DFT results

(11-20) RbBiF6 surface (R-3, No. 148), 3.9-Å-thick slab by HSE06 => computed smallest valence-to-conduction band gap at the same k-point 5.718 eV
(010) In3GaNAs3 surface (Cm, No. 8), 4.0-Å-thick slab by HSE12s => computed smallest valence-to-conduction band gap at the same k-point 2.488 eV
(11-20) Rb2AgRhCl6 surface (P-3m1, No. 164), 10.4-Å-thick slab by HISS => computed smallest valence-to-conduction band gap at the same k-point 3.342 eV
(11-20) Al5P2Sb3 surface (R3m, No. 160), 8.3-Å-thick slab by PBEsol => computed smallest valence-to-conduction band gap at the same k-point 1.040 eV